Calculated properties

Crystal & Space group & System & Method & Result \\
\hline
AcLa₂ & P6/mmm & (11-20) surface plane & PBE & surface formation energy 0.7 J m-2 \\
WSeS & P-3m1 & - & r2SCAN+D4 & crystal density 8.37 g cm⁻³; formation energy with respect to competing phases 11 meV/atom \\